DFT results

| crystal | symmetry | system | functional | surface energy γ [J/m2] |
|---|---|---|---|---|
| (1 3 0) Ga2Ti2O7 surface | No. 87 | - | r2SCAN | 1.1 |
| CaLa2Si2S2 | R-3m | (10-17) surface | r2SCAN | 0.7 |